First-principles data

Q: What does RPBE on r2SCAN geometries give for lanthanum diffusing by the vacancy mechanism in AlTa2C in P6_3/mmc (replacing aluminum, with an aluminum-site vacancy as its partner) (remark: not checked against measurements; an upper bound; activation energies built on it missed their lab check)?
A: The migration barrier within the (001) plane is 1.11 eV and the maximum saddle-point energy of the dopant-moving jumps, with the lowest dopant–vacancy pair as zero is 0.27 eV.

Task: estimate the RPBE on r2SCAN geometries result for Ag migration by the vacancy mechanism in ZrC in Fm-3m (on C's site, paired with a vacancy of C) (remark: not checked against measurements; activation energies built on it missed their lab check).
Answer: E_m (3D) 3.14 eV and maximum saddle-point energy of the dopant-moving jumps, with the lowest dopant–vacancy pair as zero 1.94 eV

Task: estimate the RPBE on r2SCAN geometries result for Ca migration by the vacancy mechanism in Mo2C in Pbcn (on Mo's site, paired with a vacancy of Mo, axes a < c < b) (remark: not checked against measurements; activation energies built on it missed their lab check).
Answer: activation energy for migration in the [001] direction 3.58 eV, upper bound on the migration barrier within the (010) plane 3.63 eV, upper limit on the migration energy for diffusion in all three dimensions 3.76 eV and maximum saddle-point energy of the dopant-moving jumps, with the lowest dopant–vacancy pair as zero 2.63 eV

Task: estimate the optB86b-vdW on r2SCAN geometries result for titanium diffusing by the vacancy mechanism in Mo3Si in Pm-3n (replacing molybdenum, with a molybdenum-site vacancy as its partner) (remark: not checked against measurements; activation energies built on it missed their lab check).
Answer: E_m (3D) 3.02 eV and maximum saddle-point energy of the dopant-moving jumps, with the lowest dopant–vacancy pair as zero 2.89 eV

Q: What does r2SCAN give for Sn_i migration in TiN in Fm-3m (remark: not checked against measurements)?
A: The E_m (3D) is 1.75 eV, the formation energy of the highest transition state for Sn migration, referenced to bulk Sn is 17.02 eV, the energy cost of the true interstitial over the most stable form, where it replaces a host atom on its site is 0.47 eV and the interstitial migration energy E_m along a path that never takes a substitutional site is 1.28 eV.

Task: estimate the r2SCAN result for substitutional Zr–V_Ru pair diffusion along the Σ3 (111)[1-10] symmetric tilt grain boundary in CsCl-type RuAl (remark: not checked against measurements; the defect's lowest form includes an antisite, and might come apart).
Answer: migration barrier E_m, [1-10] direction 3.06 eV, migration barrier E_m, [11-2] direction 3.06 eV, migration barrier along the easiest direction, referenced to bulk 0.54 eV and migration barrier in the easiest direction minus the bulk's, plus the segregation energy -0.85 eV

Q: What does r2SCAN give for iridium diffusing by the vacancy mechanism in NiSi in Pnma (from Ir_Si plus V_Si, ground-state pair has Ir moved to the Ni sublattice, lattice parameters b < a < c) (remark: not checked against measurements; activation energies built on it missed their lab check)?
A: The activation energy for migration in the [010] direction is 1.65 eV, the upper bound on the migration barrier within the (100) plane is 1.76 eV, the upper limit on the migration energy for diffusion in all three dimensions is 2.08 eV and the maximum saddle-point energy of the dopant-moving jumps, with the lowest dopant–vacancy pair as zero is 1.65 eV.

Task: estimate the HSE06 on r2SCAN geometries result for nickel diffusing by the vacancy mechanism in TaN in P-62m (replacing tantalum, with a tantalum-site vacancy as its partner) (remark: not checked against measurements; a hybrid on so coarse a k-mesh is unreliable in a metal; activation energies built on it missed their lab check).
Answer: activation energy for migration in the [001] direction 3.61 eV

Q: What does r2SCAN give for Co_i migration in MoSi2 in I4/mmm (remark: not checked against measurements)?
A: The migration barrier within the (001) plane is 3.46 eV and the upper limit on the migration energy for diffusion in all three dimensions is 3.72 eV.

Q: What does PBEsol on r2SCAN geometries give for Nb migration by the interstitial mechanism in Ta4N5 in I4/m (remark: not checked against measurements)?
A: The activation energy for migration in the [001] direction is 5.59 eV, the upper limit on the migration energy for diffusion in all three dimensions is 5.59 eV and the formation energy of the highest transition state for Nb migration, referenced to bulk Nb is 5.72 eV.

Task: estimate the PBEsol on r2SCAN geometries result for Ni migration by the vacancy mechanism in MoC in P-6m2 (on Mo's site, paired with a vacancy of Mo) (remark: not checked against measurements; activation energies built on it missed their lab check).
Answer: migration barrier within the (001) plane 2.92 eV, upper limit on the migration energy for diffusion in all three dimensions 3.47 eV and maximum saddle-point energy of the dopant-moving jumps, with the lowest dopant–vacancy pair as zero 2.06 eV

Q: What does RPBE on r2SCAN geometries give for cadmium diffusing by the vacancy mechanism in TiC in Fm-3m (replacing carbon, with a carbon-site vacancy as its partner) (remark: not checked against measurements; activation energies built on it missed their lab check)?
A: The E_m (3D) is 2.92 eV and the maximum saddle-point energy of the dopant-moving jumps, with the lowest dopant–vacancy pair as zero is 1.88 eV.